Simulation summary

| Formula | Case | Theory | Remark | Result |
|---|---|---|---|---|
| Ta((CH3)3CN)(N(CH3)2)3 adsorbed on Al-terminated Al3Ta(110) precovered with 15.1 H per nm² | in-plane cell area 1.86 nm² | optB88-vdW//rev-vdW-DF2 | the same calculation in rev-vdW-DF2 missed its lab check on clean surfaces; it binds differently on the clean surface | change in adsorption energy from the clean surface (positive if weaker) 1.35 eV |
| CoCl(OH)(H$_2$O)$_4$⁺ (aq) | octahedral structure, 2S + 1 = 1 | ωB97M-V/SMD//B3LYP-D4 with no outer waters | a closed shell was kept, though an open one is lower; a species may have a lower form | HOMO energy -10.494 eV; LUMO energy (may be a diffuse state) -0.756 eV; continuum solvation energy -337.1 kJ/mol; dipole moment (about the center of mass) 6.47 D |